Simulation summary

crystal, system, functional, remark, result
single Mo adatom on the Mo_0.75Ga_0.25 surface alloy on Mo(110) (alloyed in the top layer only), -, transition-state theory on r2SCAN+rVV10, not checked against measurements; the added element's arrangement is assumed, rate per path of hopping in the easiest direction (25 °C) 2e-09 s⁻¹; rate per path of hopping in the easiest direction (100 °C) 3.5e-05 s⁻¹; rate per path of hopping in the easiest direction (250 °C) 2.5 s⁻¹; rate per path of hopping in the easiest direction (400 °C) 1200 s⁻¹
wurtzite gallium nitride, "Sn_Ga-N_i complex, charge 0, atom: Ga with 5 N at 1.94 to 2.00 Å, 2.0 Å from the defect", r2SCAN, -, Bader charge of Ga (ground state) 1.70 e; change in the Bader charge of Ga (from the perfect crystal) 0.09 e
a-InGaZnO (In:Ga:Zn = 5:1:6), "H atom (neighbours Ga at 1.58 Å (which has 3 O); nearest O at 2.71 and 2.82 Å) at an O vacancy holding two H (charge +1; as one H on metal and a hydroxyl; the missing O was bonded to 2 In and 1 Ga; nearest metals Ga at 1.9 Å, In at 2.4 Å, In at 2.5 Å, Zn at 3.2 Å and Zn at 3.7 Å)", LAK on r2SCAN geometries, a learned potential made the glass; this form is never the stable one in HSE06, net s spin on the atom (in its PAW sphere) 0.009 electrons
bond-breaking step RhCl(PF3)2* → Rh(PF3)2* + chlorine adatom on rhodium (111) with a preadsorbed NH density of 3.8 nm⁻², simulation cell of 1.57 nm² in the surface plane, RPBE//rev-vdW-DF2, -, "energy of the transition state relative to the gas-phase reactant -1.17 eV; energy of the transition state less that on the clean surface, both relative to the gas 0.45 eV"
"(2×2)-O/Ru(0001) (0.25 ML, hcp hollow)", "surface Ru atom (bonded to O and 9 Ru, and to P of the adsorbate; 1.0 Å below the adsorbate-free surface's top heavy atom; one of 2 alike) beside reacted PH3 (split into PH2 (on Ru) and H (on Ru)), surface coverage 0.99 nm⁻²", RPBE ΔSCF on r2SCAN+rVV10 geometries, "its lab check passed, but had no case like this; other products may be lower", "core-level Ru 3d5/2 binding energy (from the Fermi level, calibrated to one measured line) 280.04 eV; core-level Ru 3d5/2 binding-energy shift (relative to the substrate's own line) 0.05 eV"
gaseous GaCl(OH)2⁻, "doublet, anion of: chlorodihydroxogallium", ωB97X-D3(BJ), -, lowest Hirshfeld spin population on one hydroxo ligand 0.08; highest Hirshfeld spin population on one hydroxo ligand 0.09
"atomic Cl adsorbed on fluorinated bixbyite Y2O3(111), with 3.1 bridging F per nm²", coverage of 0.52 nm⁻², r2SCAN+rVV10, "a self-trapped state could be lower; the gap nearly closes, so it's sensitive to the cell and method", shortest bond from adsorbate Cl to surface Y 2.92 Å
gas-phase reaction CH3CHCHC(CH3)O → CH3C(O)CHCHCH2 + H, -, rev-vdW-DF2//PBE0-D3(BJ), not checked against measurements, reaction enthalpy at 298 K 343.9 kJ/mol
the aqueous cleavage of the Si-O bond of Si(NH2)2(OH)-OSiH3 (a cluster model of silicon oxynitride) by water (helped by H3PO4), "3 further explicit waters, etchant at 1 mol/L, associative path", ωB97M-V/SMD//B3LYP-D4, "this method missed its lab check; probably overstates the barrier, as another protonated group would leave first", gas-phase electronic part of the Gibbs energy barrier at 25 °C 45.3 kJ/mol; continuum solvation part of the Gibbs energy barrier at 25 °C 0.4 kJ/mol; zero-point part of the Gibbs energy barrier at 25 °C 2.3 kJ/mol; thermal enthalpy part of the Gibbs energy barrier at 25 °C -3.5 kJ/mol; entropic (-TΔS) part of the Gibbs energy barrier at 25 °C 6.7 kJ/mol
w-aluminum nitride, "B_Al-H_i complex, charge -1, Cs symmetry, local vibrational mode: the 4th highest of 5, in a phonon gap", r2SCAN, -, "share of the mode's kinetic energy (on the defect's B) 0.20; share of the mode's kinetic energy (on an N 1.64 Å from the defect's B, the highest in share of 3 such) 0.15; share of the mode's kinetic energy (on a nearby Al, the highest in share of 3 such) 0.07; share of the mode's kinetic energy (on an N 1.64 Å from the defect's B, the 2nd highest in share of 3 such) 0.04; share of the mode's kinetic energy (on an Al 1.83 Å from the defect's H) 0.03; share of the mode's kinetic energy (on an Al 1.84 Å from the defect's H) 0.03"
zinc-blende GeSi, Li_Ge center, HSE06, not converged with the cell's size; may be too deep, transition level above valence band (-1/-2) 0.77 eV; transition level below conduction band (-1/-2) 0.32 eV
gaseous CH3CH2CH2CH2CH2CHNH2, -, ωB97M-V//ωB97X-D3(BJ), not checked against measurements; the ion is at best metastable, adiabatic electron affinity -0.29 eV